## bare Ir(111), intact adsorbed EtSH, coverage 0.98 per nm²
r2SCAN on r2SCAN+rVV10 geometries results
work function after adsorption: 4.44 eV

## Si(111):H, one H on each top Si atom, after substituting Cl for 5.2 H per nm², reaction H(surface) + HCl(g) → Cl(surface) + H2(g), surface unit cell of 1.15 nm²
RPBE//r2SCAN+rVV10 results
remark: r2SCAN+rVV10 missed its lab check on metals
mean ΔE_rxn from zero up to this coverage: -0.58 eV
average reaction energy from 2.6 per nm² to this coverage: -0.51 eV